First-principles data

Crystal	Case	Method	Remark	Spin-spin contribution to the zero-field splitting D [MHz]	Magnitude of the zero-field splitting parameter E (spin-spin contribution only) [MHz]
diamond (carbon)	V_C–Si_C center, spin-1 center with charge 0, near-D3d configuration	DD-PBE0 on HSE06 geometries	such values missed their lab check; not corrected for spin contamination	855	0.00